Computed values

compound	case	method	remark	result
elementary step RhF₄* → RhF₃* + F* at the Al/Rh-terminated (110) surface of RhAl	-	r²SCAN+rVV10//rev-vdW-DF2	this method puts whole depositions too far uphill	reaction energy relative to isolated adsorbed species, without coadsorbate interactions 0.67 eV
bare W(110)	reaction FC6H4NH2 → C6H5FN* + H* (by C-H scission), 1.13 nm² cell	optB88-vdW//r²SCAN+rVV10	not checked against measurements	adsorbed-product state energy with respect to the isolated reactants -2.84 eV
reaction Ru(C₂H₅)Cl₃* + H* → RuCl₃* + C₂H₆* on the Ru(0001) surface	-	optB88-vdW//rev-vdW-DF2	this method puts whole depositions too far uphill	reaction energy relative to isolated adsorbed species, without coadsorbate interactions 0.42 eV
loss of one H atom from adsorbed H₂O to the Mo(110) surface, leaving OH* and H*, at a fluorine precoverage of 10.7 atoms per nm²	slab cell with a surface area of 1.12 nm²	optB88-vdW//rev-vdW-DF2	not checked against measurements; the layer has a lower arrangement that the search missed	reaction energy relative to isolated adsorbed species, without coadsorbate interactions -0.90 eV
2×1-reconstructed Si(001), otherwise H-terminated	reaction SnH3* + H* → SnH2* + H2(g) (elimination from an adsorbed fragment; the group's H leaves with the other site's H) at neighbouring atoms of two dimers in one row (Ge-SnH3 and Ge-H), in-plane supercell area 2.36 nm²	RPBE//r²SCAN+rVV10	not checked against measurements; the path's product lies well above the lowest	overall reaction energy, products separated 1.47 eV
mono-H-terminated Si(100)-(2×1) (one H bonded to each dimer atom)	etch step (*Si)2SiCl2 → the surface without it + SiCl2(g) (SiCl2 leaving; once the site has reacted with 1 HCl), 1.18 nm² slab cell	HSE06-D3(BJ)//r²SCAN+rVV10 with a ωB97M-V cluster correction	not checked against measurements	surface reaction energy before product desorption 3.00 eV
dissociation of adsorbed Ir(CH₃NC(CH₃)NCH₂)(CO)₂ into adsorbed Ir(CO)₂ and adsorbed CH₃NC(CH₃)NCH₂ on Ir(111)	-	optB88-vdW//rev-vdW-DF2	this method puts whole depositions too far uphill	reaction energy relative to isolated adsorbed species, without coadsorbate interactions -0.20 eV
clean TiN(100)	reaction HfCl4 → HfCl3* + Cl* at a full inhibitor layer of trimethoxy(propyl)silane (bound by Si(nPr)(OMe)3 → SiC5H13O2* + CH3O*; 1.7 per nm²), in-plane cell area 1.78 nm²	r²SCAN+rVV10	not checked against measurements	adsorbed-product state energy with respect to the isolated reactants -2.74 eV